Computed values

crystal & space group & method & remark & result \\
\hline
Y2Rh5Ge2Bi & P4/mbm & r²SCAN & - & interband part of Im ε(ω) at a photon energy of 3 eV 12; interband part of Im ε(ω) at a photon energy of 5 eV 9.3 \\
alpha-LaS$_2$ & - & r²SCAN & - & m$_e$* 0.45 mₑ \\
orthorhombic SrCaCuSi$_3$ & Fmmm, #69 & r²SCAN & - & CIELAB lightness L* 69; CIE a* -1; yellowness (b*) -5; CIELAB chroma 5 \\
tetragonal Ba$_2$Pt$_4$ZnIn$_3$ & P$\bar{4}$m2, #115 & r²SCAN & - & Fermi-level DOS projected onto Ba 5d orbitals (per eV per Ba atom) 0.47; Fermi-level DOS projected onto Pt 5d orbitals (per eV per Pt atom) 0.26; Fermi-level DOS projected onto Zn 3d orbitals (per eV per Zn atom) 0.007; Fermi-level DOS projected onto In 5s orbitals (per eV per In atom) 0.10; Fermi-level DOS projected onto In 5p orbitals (per eV per In atom) 0.61 \\
AgMnTaS4 & Imma & r²SCAN & - & avg. Bader vol. (Ag) 21.3 Å³; avg. Bader vol. (Mn) 11.4 Å³; avg. Bader vol. (Ta) 12.3 Å³; avg. Bader vol. (S) 24.6 Å³ \\
hexagonal SrGa$_2$ & P6/mmm, #191 & r²SCAN & - & volume-normalized absorption cross section of a small nanosphere in water (400–700 nm) 16 μm²/μm³; volume-normalized absorption cross section of a small nanosphere in water (700–1350 nm) 4.8 μm²/μm³ \\
orthorhombic Ho$_5$PdBi$_2$ & Pnma, #62 & r2SCAN+rVV10 & 4f levels left out & bandgap calculated with spin–orbit coupling (SOC) 0.00 eV \\
SrCa3IrO6 & C2 & r²SCAN & - & net magnetization 0.00 μ_B/atom \\